According to BEEF-vdW on rescaled rev-vdW-DF2 geometries, a layer of chemisorbed atomic oxygen on stepped Rh(211) (oxygen coverage 9.9 nm⁻²) (remark: the same calculation in rev-vdW-DF2 missed its lab check on pure metals) has an E_ads per O atom vs. gas-phase H2O − H2, negative when exothermic of 0.78 eV.